| formula | case | functional | remark | C_Q (e²qQ/h) of ¹⁷O [MHz] |
|---|---|---|---|---|
| a-InGaZnO4 obtained at a quenching rate of 270 K ps⁻¹ | O atom (bonded to 2 In and 1 Ga; 2.79 Å from the defect) at interstitial H (charge -1; as a hydroxyl; nearest metals Zn at 2.6 Å, Zn at 2.7 Å, Zn at 2.8 Å, In at 2.9 Å and In at 3.3 Å) | HSE06 on r2SCAN geometries | such values missed their lab check; a learned potential made the glass; metals trap two of the electrons, and in HSE06 such forms are almost never as stable as charge +1; includes a lasting rearrangement of the glass | 5.92 |